{"compound": "β-Si3N4 (0001) with surface densities of 6.0 nm⁻² for NH2 and 6.0 nm⁻² for NH", "system": "surface N atom (bonded to 2 H and Si, and to B of the adsorbate; donating an H bond to N; level with the adsorbate-free surface's top heavy atom) beside intact adsorbed BF3, θ = 0.67 nm⁻²", "method": "HSE06 ΔSCF on r2SCAN+rVV10 geometries", "remark": "its lab check passed, but had no case like this", "core-level N 1s binding energy (from the vacuum level of the adsorbate-free surface, calibrated to one measured line) [eV]": 403.65, "core-level N 1s binding-energy shift (relative to the substrate's own line) [eV]": 3.21}
{"compound": "α-cristobalite SiO2(101) slab with single (Q3) silanols at a coverage of 4.9 nm⁻²", "system": "N atom (in C12H34N4Zr; bonded to 2 C and Zr; one of 2 alike) of reacted Zr(NEtMe)4 (turned into C12H34N4Zr (with H2 from the slab, on O)), θ = 0.61 nm⁻²", "method": "PBEsol ΔSCF on r2SCAN+rVV10 geometries", "remark": "its lab check passed, but had no case like this; other products may be lower", "core-level N 1s binding energy (from the vacuum level of the adsorbate-free surface, calibrated to one measured line) [eV]": 403.80}